r²SCAN run on rhombohedral BiCoO₃ (bismuth cobalt oxide) in R3m finished: energy of formation = -1.2 eV/atom